Computed values

At the r²SCAN level, DyFeSi (#129) shows a crystallographic density D<sub>x</sub> of 7.58 g/cm³, an E<sub>hull</sub> (compound itself excluded from the hull) of 48 meV/atom and a density of states at the Fermi level of 0.81 per eV per atom. According to r²SCAN, BeZrTe (#139) has a crystallographic density D<sub>x</sub> of 5.00 g/cm³, an E<sub>hull</sub> (compound itself excluded from the hull) of 597 meV/atom, a cohesive energy of 4.08 eV/atom and a density of states at the Fermi level of 0.30 per eV per atom.